First-principles data

PET-MAD (a learned potential) gives the Ru (10-14) GB with S at both interstitial site 3 and the large-volume substitutional site a segregation energy per defect of -0.951 eV, a boundary energy of 0.448 J/m² and an excess volume of 1.15 Å.
PET-MAD (a learned potential) gives the O–Si(IV)–O hop of sulfur around site 38 (∠Si–O–Si = 127° and 138°) in model C of amorphous SiO2 a formation energy relative to the atom in crystalline Si of 2.06 eV and an energy change in the hop of 0.450 eV.
PET-MAD (a learned potential) gives the Ir Σ11(113) grain boundary with H at interstitial sites 1 and 2, S substituted at the loose site and Si substituted at the tight site (2-fold supercell) a segregation energy per defect of -0.54 eV, a boundary energy of -0.955 J/m² and an excess volume of 1.60 Å.
r2SCAN (VASP, relaxed) gives substitutional P on Si site 4 (2 Ti, 1 Ge and 2 Si neighbors) in the amorphous Ti0.50(Si,Ge)0.50 contact layer on Si0.5Ge0.5 (sample 11) a segregation energy from the bulk of -1.33 eV, a shift of the electron barrier of 0.0439 eV and a volume added by the dopant of -14.1 Å³.